Simulation summary

formula; system; functional; remark; result
clean Cu(111) surface; "HfCl4 adsorbed on a full inhibitor layer of butanoic acid (bound by nPrCOOH → C4H7O2* + ½ H2; 6.1 per nm²), A = 1.48 nm² per cell"; r2SCAN+rVV10; -; "nearest-neighbor distance from the molecule's Hf to inhibitor H 3.23 Å; elevation of the precursor's Hf above the highest non-hydrogen atom of the undisturbed layer 3.1 Å; net Bader charge on the adsorbed molecule 0.01 e"
a-WO3 surface (4.1 OH nm⁻²) representing the native oxide of tungsten; "reaction [C4H9O3P]H* + HfCl4 → [C4H9O3P]HfCl3* + HCl at a full inhibitor layer of butylphosphonic acid (bound by BuPO3H2 + OH* → PC4H10O3* + H2O; 1.4 per nm²), less one molecule per cell,, 1.46 nm² slab cell, gas phase at 10 Pa"; transition-state theory on rev-vdW-DF2//r2SCAN+rVV10; "not checked against measurements; one patch of a glass that a learned potential made; with estimated vibrations"; "log10(net TOF / s⁻¹) at 150 °C, without competing reactions 4.2; log10(net TOF / s⁻¹) at 250 °C, without competing reactions 4.1; log10(net TOF / s⁻¹) at 350 °C, without competing reactions 4.0"